Crystal; Symmetry; System; Functional; Remark; Result
AsSe; P21/c; +1% [010] uniaxial strain; r2SCAN+D3(BJ); -; hole mass (harmonic mean over directions) 0.822 m_e
Sn4Pd2CaSrSi2; C2; -; GGA-PBEsol; -; density of states within about 0.2 eV of the Fermi level 0.368 states/eV per atom
Co7V3; C2/m; ε_biax = -0.5% in the (100) plane; GGA-PBEsol; -; "density of states within about 0.2 eV of the Fermi level 0.963 states/eV per atom; energy relative to the unstrained cell 0.851 meV/atom; mean in-plane stress, positive in tension -2.565 GPa"
TaLi2O3; Immm; -; MACE-MPA-0 (machine-learned potential); -; bulk modulus 155 GPa
CuGd2O4; I4/mmm; -; PBEsol+DMFT; -; "largest lasting moment of a d shell in the paramagnet 0.203 μB; largest instantaneous moment of a d shell 0.783 μB; mass enhancement of the quasiparticles 1.873"
Li8Ag; I4/mmm; -; r²SCAN; -; "density 1.649 g/cm³; mean distance to the nearest neighbour 2.816 Å; lattice constant a 8.793 Å; lattice constant c 4.256 Å; mean distance from the Li site to its 12 nearest neighbours 2.969 Å"
rutile RuO2; -; shear strain of +2.25% between the [100] and [001] directions; GFN1-xTB (tight binding); -; "energy relative to the unstrained cell 1.227 meV/atom; shear stress 1.642 GPa"
Chevrel-phase Mo3S4; -; shear strain of +4.5% between the [11-20] and [0001] directions; MACE-MPA-0 (machine-learned potential); -; "energy relative to the unstrained cell 2.573 meV/atom; shear stress 0.993 GPa"
Al3Cu3PtCo; P4mm; -; GGA-PBEsol; -; bulk modulus 166 GPa
AlCo3Ag3; R3m; FM spin arrangement; r²SCAN; doubtful; formation energy 0.20 eV per atom
BaVSbO6; P312; on the lattice of BaTaSbO6; HSE; -; calculated band gap 2.80 eV
AgNiRhMo; P4mm; -; r²SCAN; -; "density of states within about 0.2 eV of the Fermi level 1.181 states/eV per atom; mean Fermi velocity 2.822 10⁵ m/s"
Ni5PdPtFe; P4/mmm; -; TM; -; "density of states within about 0.2 eV of the Fermi level 1.000 states/eV per atom; spin polarisation near the Fermi level -59.74 %; largest spin moment on one atom 2.918 μB"
LaAg2SbTe3S; Pm; -; rVV10; -; calculated band gap 0.00 eV
Zr2TiHfO2; P1; -; LDA; doubtful: it includes the strain energy of another functional's geometry; formation energy -2.05 eV per atom
ZrSrP2O8; P-3m1; -; LDA+U; -; calculated smallest direct gap 3.687 eV